- CrFe2GaC (space group P4/mmm): SevenNet-0 (machine-learned potential) volume 11.1 Å³/atom
- Sr4PBiO (space group I4mm): PBEsol (remark: doubtful) hole mass (harmonic mean over directions) 0.277 m_e